Calculated properties

hexagonal lanthanum sesquioxide (space group P-3m1, trigonal), hafnium dopant on a lanthanum site, 1 in 12; MACE-MPA-0 (machine-learned potential); substitution energy E<sub>sub</sub> 0.82 eV
BiSbSe<sub>2</sub>I<sub>2</sub> (space group Pmc2<sub>1</sub>, orthorhombic); LDA; CBM effective mass 0.25 m_0